crystal & symmetry & case & theory & result \\
\hline
B8 Mn1 V5 & #5 & -0.5% biaxial strain in the (100) plane & PBEsol & theoretical band gap 0.00 eV \\
Pb3 Te5 Zn2 & #166 & on the lattice of Pb3Cd2Te5 & r2SCAN & density of states within about 0.2 eV of the Fermi level 0.071 states/eV per atom \\